Calculated properties

We ran r²SCAN on Al2TeSe2 (space group I4_1md, No. 109) and found that its mean atomic volume is 28.9 Å^3/atom.